{"formula": "α-cristobalite SiO2(101) with 4.9 single silanols per nm²", "case": "Si atom (in H3O3Si; bonded to 2 H and O, and to O of the surface) of the adsorbed product of the step O-SiH3* + O3 → O-SiH2(OOOH)* (earlier: SiH3(NiPr2) binds at O-H and loses NiPr2 as HNiPr2), coverage 0.61 per nm²", "xc": "HSE06 ΔSCF on r2SCAN+rVV10 geometries", "remark": "not checked against measurements; the product may have lower forms", "ΔBE(Si 2p3/2) vs. Si bonded to 3 H and N in SiH3(NiPr2)(g) [eV]": 1.45}
{"formula": "clean Mo(110) surface", "case": "Si atom (in C3H9Si; bonded to 3 C, and to 3 Mo of the surface) of reacted SiMe3Cl (split into C3H9Si (on Mo) and Cl (on Mo)), 0.89 nm⁻² coverage", "xc": "PBEsol ΔSCF on r2SCAN+rVV10 geometries", "remark": "not checked against measurements; other products may be lower", "ΔBE(Si 2p3/2) vs. Si bonded to 3 C and Cl in Me3SiCl(g) after adding Φ of the adsorbate-free surface [eV]": -2.27}
{"formula": "clean (110)-oriented NiAl surface", "case": "Si atom (bonded to 2 H, and to 2 Ni of the surface) of intact adsorbed SiH4, 1.08 nm⁻² coverage", "xc": "r2SCAN ΔSCF on r2SCAN+rVV10 geometries", "remark": "not checked against measurements; partly dissociated, with a bond stretched by over 18%", "silicon 2p3/2 core-electron binding energy shift (ΔCEBE) from Si bonded to 4 H in gaseous SiH4, after addition of the work function of the surface without adsorbate [eV]": -2.12, "initial-state Si 2p3/2 CLS vs Si bonded to 4 H in SiH4(g), after adding Φ of the adsorbate-free surface [eV]": 1.33, "screening contribution to the Si 2p3/2 binding energy shift with respect to Si bound to 4 H in gaseous SiH4, with the work function of the adsorbate-free surface added [eV]": -3.45}
{"formula": "amorphous Si3N4 with 4.3 NH2 and 4.3 NH per nm²", "case": "Si atom (bonded to 4 F, and to N of the surface) of intact adsorbed SiF4, coverage 0.86 per nm²", "xc": "HSE06 ΔSCF on r2SCAN+rVV10 geometries", "remark": "not checked against measurements; one small patch, and a learned potential made the glass; the surface is metastable, as it has a lower form; at best metastable, as a reacted form is lower", "Si 2p3/2 core-level shift with respect to Si bound to 4 F atoms in gaseous SiF4 [eV]": -3.69}
{"formula": "amorphous HfO2 with 6.7 OH per nm²", "case": "Si atom (bonded to O and 3 C) of intact adsorbed SiMe3(OEt), coverage 0.84 per nm²", "xc": "PBEsol ΔSCF on r2SCAN+rVV10 geometries", "remark": "not checked against measurements; one small patch, and a learned potential made the glass", "core-level Si 2p3/2 binding-energy shift (relative to Si bonded to O and 3 C in gaseous SiMe3(OEt)) [eV]": -0.51}
{"formula": "bare NiSi(010), in the setting Pnma, whose b is the shortest axis", "case": "Si atom (bonded to 2 H and 2 Cl, and to Si of the surface) of intact adsorbed SiH2Cl2, coverage 0.89 per nm²", "xc": "PBEsol ΔSCF on r2SCAN+rVV10 geometries", "remark": "not checked against measurements; the thin slab distorts; the surface is metastable, as it has a lower form; at best metastable, as a reacted form is lower", "Si 2p3/2 CLS (reference: Si bonded to 2 H and 2 Cl in SiH2Cl2 gas, adsorbate-free surface WF added) [eV]": -3.40}
{"formula": "clean W(110) surface", "case": "Si atom (bonded to 3 C and Cl) of intact adsorbed SiMe3Cl, 0.88 nm⁻² coverage", "xc": "r2SCAN ΔSCF on r2SCAN+rVV10 geometries", "remark": "not checked against measurements; at best metastable, as a reacted form is lower; a charge-transfer final state, so the main line may lie higher", "ΔBE(Si 2p3/2) vs. Si bonded to 3 C and Cl in Me3SiCl(g) after adding Φ of the adsorbate-free surface [eV]": -0.58, "final-state (screening) part of the Si 2p3/2 shift (relative to Si bonded to 3 C and Cl in gaseous SiMe3Cl, after adding the adsorbate-free surface's work function) [eV]": -2.03}
{"formula": "OH-terminated amorphous InGaZnO4 (6.9 OH nm⁻²)", "case": "Si atom (in Cl4HOSi2; bonded to O, Cl and Si, and to O of the surface) of the adsorbed product of the step O-Si(SiCl3)Cl2* + H2O → O-Si(SiCl3)Cl(OH)* + HCl (earlier: Si2Cl6 binds at O-H and loses Cl as HCl; SiCl3 = trichlorosilyl), 0.86 nm⁻² coverage", "xc": "PBEsol ΔSCF on r2SCAN+rVV10 geometries", "remark": "not checked against measurements; one small patch, and a learned potential made the glass; the surface is metastable, as it has a lower form; the product may have lower forms", "Si 2p3/2 CLS vs. the Si site with 3 Cl and one Si as bonded neighbors in gas-phase Si2Cl6 [eV]": -2.48}
{"formula": "clean α-Al2O3(0001)", "case": "Si atom (bonded to 3 C and Cl) of intact adsorbed SiMe3Cl, 0.73 nm⁻² coverage", "xc": "PBEsol ΔSCF on r2SCAN+rVV10 geometries", "remark": "not checked against measurements; at best metastable, as a reacted form is lower", "ΔBE(Si 2p3/2) vs. Si bonded to 3 C and 1 Cl in Me3SiCl(g) [eV]": 0.08}
{"formula": "clean (100)-oriented MgO surface", "case": "Si atom (bonded to 3 Cl and Si, and to O of the surface) of intact adsorbed Si2Cl6, 0.71 nm⁻² coverage", "xc": "PBEsol ΔSCF on r2SCAN+rVV10 geometries", "remark": "not checked against measurements; a bond of the surface opens", "Si 2p3/2 CLS vs. the Si site with 3 Cl and one Si as bonded neighbors in gas-phase Si2Cl6 [eV]": -2.06}
{"formula": "hydroxylated monoclinic ZrO2 (-111) facet with 4.5 μ-OH groups per nm²", "case": "Si atom (in C3H9Si; bonded to 3 C, and to O of the surface) of the adsorbed product of the step O-H* + SiMe3(NMe2) → O-SiMe3* + HNMe2, 0.75 nm⁻² coverage", "xc": "PBEsol ΔSCF on r2SCAN+rVV10 geometries", "remark": "not checked against measurements; the product may have lower forms", "Si 2p3/2 core-electron binding energy shift (ΔCEBE) from Si attached to N and 3 C in an isolated Me3SiNMe2 molecule [eV]": -0.46}
{"formula": "(2×2)-O/Ru(0001) (0.25 ML, hcp hollow)", "case": "Si atom (in HISi; bonded to H and I, and to O and Ru of the surface) of reacted SiH2I2 (split into HISi (on O and Ru), H (on Ru) and I (on Ru)), 0.99 nm⁻² coverage", "xc": "RPBE ΔSCF on r2SCAN+rVV10 geometries", "remark": "not checked against measurements; other products may be lower", "Si 2p3/2 CLS (reference: Si bonded to 2 H and 2 I in SiH2I2 gas, adsorbate-free surface WF added) [eV]": -2.77}